Computed values

[PET-OMat-S (machine-learned potential)] Cd6Se4TeS (space group Cm): incompressibility = 44 GPa
[r2SCAN] monoclinic Cd4S2SeTe (space group Cm): incompressibility = 51 GPa
[PBEsol] trigonal W4Nb2C3Si3 (space group P3m1): incompressibility = 272 GPa
[PBEsol] tetragonal Na2AgPO4 (space group I-42m): incompressibility = 66 GPa
[HSE06] tetragonal RhAl7 (space group P4/mmm): incompressibility = 112 GPa
[PET-OMat-S (machine-learned potential)] orthorhombic CaNiZn (space group Imma): incompressibility = 65 GPa
[PBEsol] orthorhombic Ge3C (space group Imm2): incompressibility = 102 GPa
[HSE06] tetragonal FeCoSi2 (space group P4/mmm): incompressibility = 221 GPa
[PET-OMAD-S (machine-learned potential)] Cs2MgI2Br2 (space group I4/mmm): incompressibility = 14 GPa
[rVV10] monoclinic CdSn2O2Br2 (space group C2/m): incompressibility = 30 GPa
[PBEsol] hexagonal HfPt2Ga (space group P63/mmc): incompressibility = 203 GPa
[HISS+SOC] Si3Ge3N8 (space group R-3m): incompressibility = 319 GPa
[PET-OMAD-S (machine-learned potential)] ZrPd2Si2 (space group I4/mmm): incompressibility = 167 GPa
[PBEsol] VMoSi4C6 (space group P3m1): incompressibility = 220 GPa
[PBEsol] rhombohedral LiCNS (space group R3m): incompressibility = 16 GPa
[PET-OMat-S (machine-learned potential)] orthorhombic TiRu2IrAl2 (space group Cmmm): incompressibility = 212 GPa